DFT results

## LiAlO2 [I4_1/amd, no. 141]
GW (G0W0 from r²SCAN) results
calculated electronic band gap: 9.21 eV

## SnS2, O substituting for S (OS) in a sheet, substitution level 1/24
r²SCAN results
conduction band minimum below the vacuum level: 5.16 eV